Computed values

Ra₃La₄O₉ in Cc, No. 9 | DFT-r2SCAN | net magnetic moment μ: 0.00 μB/atom
Sc₃HgS in Pnma, No. 62 | r2SCAN+rVV10 (remark: the magnetic order is undecided) | net magnetic moment μ: 0.10 μB/atom
LaZn₃As₃ in Pnma, No. 62 | DFT-r2SCAN | net magnetic moment μ: 0.00 μB/atom
Ag₂ZnGa in Pmm2, No. 25 | DFT-r2SCAN | net magnetic moment μ: 0.00 μB/atom
ScCu₄Al in Cmmm, No. 65 | DFT-r2SCAN | net magnetic moment μ: 0.00 μB/atom
Fe₇Si₄O₁₆ in P1̄, No. 2 | r2SCAN+U (remark: the magnetic order is undecided) | net magnetic moment μ: 0.07 μB/atom
RhGe₃₂Si₃₁ in P4̄3m, No. 215 | DFT-r2SCAN | net magnetic moment μ: 0.00 μB/atom
Ca₁₆N₈SeF₇ in P1̄, No. 2 | DFT-HSE06 (remark: the magnetic order is undecided) | net magnetic moment μ: 0.03 μB/atom
Ta₂Si in Fddd, No. 70 | DFT-r2SCAN | net magnetic moment μ: 0.00 μB/atom
KLaCr₂O₈ in P2₁/c, No. 14 | r2SCANh | net magnetic moment μ: 0.00 μB/atom
AgCu₈Hg₄Si₃Te₈Se₈ in C2, No. 5 | r2SCAN+rVV10 | net magnetic moment μ: 0.00 μB/atom
In₃AlO₆ in Ia3̄, No. 206 | DFT-HSE06 | net magnetic moment μ: 0.00 μB/atom